Calculated properties

Calculations on Pb in Rh at 750 °C and −1.5 GPa with our DFT code (LDA) (remark: positive pressure is hydrostatic tension) yield a solute–vacancy exchange migration energy Em of 0.681 eV, a solute relaxation volume of 7.61 Å³, an attempt rate of 2.32 THz and a log10 of the solute diffusion coefficient in cm²/s of -18.48. With VASP (PBEsol with hybrid band edges), we obtain for (As, O)-codoped ZnTe (10^16.7 and 10^17.4 cm⁻³, respectively) grown at 700 °C and an anion share of 0.6 a log₁₀(p/cm⁻³) of 16.72, an EA − EV of 0.0495 eV and a thermodynamic supersaturation of 0.715 eV. With r2SCAN, we obtain for a neutral Se-site vacancy (VSe) in AgNbSe₃ (Cmcm, #63) a net magnetic moment of the vacancy supercell relative to the pristine supercell of 1.22 μB. With r²SCAN+rVV10, we obtain for ordered Cs₀.₅Na₀.₅S (P6₃/mmc, #194) a net spin moment of 0.00 μB/atom. Calculations on CrH₆La₂ (Fm-3m, #225) with r2SCAN yield a density ρ of 5.47 g/cm^3, an energy above the convex hull of competing phases of 105 meV/atom and a cohesive energy Ec of 3.32 eV atom⁻¹. With HSE06+D3, we obtain for copper aluminium disulphide (CuAlS₂) (Cmmm, #65) a theoretical bandgap energy of 2.88 eV. Measurements on CuAlS2 (chalcopyrite) find a band gap of 3.5 eV (approximate). Calculations on the (1 1 0) facet of RhTh₂ (I4/mcm, #140) with r2SCAN yield a work function φ of 2.88 eV. With r2SCAN, we obtain for Cu₂Zn (Immm, #71) a density ρ of 8.82 g/cm^3, an energy above the convex hull of competing phases of 5 meV/atom, a cohesive energy Ec of 3.16 eV atom⁻¹ and a Fermi-level density of states of 0.27 per eV per atom. Calculations on the (1 1 0) facet of LuO₆Sr₂Ta (C2/m, #12) (against: SiC) with HSE06, with the vacuum from r²SCAN yield an IP (HSE06) of 5.88 eV and an E_vac − EC (HSE06) of 0.48 eV. Calculations on Pt2Cd3 (P-3m1) with r²SCAN+rVV10 yield a volume of 19.5 A^3/atom. With HSE (25% exact exchange in Si, 33% in Ge) defect energies with mass action, we obtain for Si, doped with 10^19.25 cm⁻³ Ga, grown at 900 °C a log₁₀(p/cm⁻³) of 19.25, a solid solubility as log10(atoms/cm³) of 19.50 and a thermodynamic supersaturation of -0.111 eV. Calculations on a WZ-BN layer (thickness d = 20 µm, doping N = 4 × 10¹⁵ cm⁻³) with PBEsol yield an excess energy over the binary phases of 16.4 meV/atom. Calculations on Au₇Cs₄Sn₂ (R-3m, #166) with PBE yield an E_form of -0.38 eV atom⁻¹. With r²SCAN+rVV10, we obtain for AgS₆TaTi₂ (P-31m, #162) a volume of 19.4 A^3/atom. With r2SCAN, we obtain for CoGa₂Ir (Fm-3m, #225) a net spin moment of 0.00 μB/atom. Calculations on B₄IrOs₃ (P-6m2, #187) with PBEsol yield a density ρ of 16.26 g/cm^3 and a Fermi-level density of states of 0.27 per eV per atom.